Within r²SCAN, a Zn atom (bonded to 4 O; 3.44 Å from the defect) at an O vacancy (charge +2; the missing O was bonded to 2 In and 1 Ga; nearest metals In at 2.5 Å, In at 2.6 Å, Ga at 2.6 Å, Ga at 3.2 Å and Zn at 3.2 Å) in amorphous InGaZnO4 quenched at 3 K/ps (remark: not checked against measurements; a learned potential made the glass; without the cell's charged background, about 0.2 eV higher per unit of positive charge; with the core hole its sign may differ) is found to have a Zn 1s XPS binding energy shift (initial-state approximation) referenced to the mean of all Zn sites in the defect-free film of -0.12 eV and a Zn 1s binding energy shift without final-state effects, relative to the same atom in the absence of the defect of -0.30 eV.

Ti(OtBu)4 adsorbed on α-cristobalite SiO2(101) with 4.9 single silanols per nm² (non-dissociative adsorption, θ = 0.61 nm⁻²) was studied in rev-vdW-DF2//r²SCAN+rVV10 (remark: the same calculation in r2SCAN+rVV10 missed its lab check), where its adsorption energy E_ads (negative = exothermic) equals -1.21 eV.